First-principles data

Task: estimate the r²SCAN result for ZrOsSi (Ima2) (species: Sb).
Answer: energy given off on taking up solid Sb 0 eV per Sb atom and mass of Sb taken up in step 1 relative to initial sample mass 0.0 %